Computed values

pristine ruthenium (0001) substrate, surface Ru atom (bonded to H and 9 Ru, and to Si of the adsorbate; 0.1 Å above the adsorbate-free surface's top heavy atom; one of 3 alike) beside reacted SiH3(NMe2) (split into C2H6NSi (on Ru) and 3 × H (on Ru)), coverage 0.99 × 10¹⁴ cm⁻²; r²SCAN ΔSCF on r²SCAN+rVV10 geometries (remark: its lab check passed, but had no case like this; other products may be lower); Ru 3d5/2 core-level binding energy relative to EF (calibrated against one experimental peak): 279.61 eV; Ru 3d5/2 binding energy shift relative to the substrate peak: -0.38 eV; Ru 3d5/2 core-level shift excluding final-state screening, relative to the same line of the substrate: -0.39 eV; final-state relaxation term in BE(Ru 3d5/2) − BE(substrate Ru 3d5/2): 0.01 eV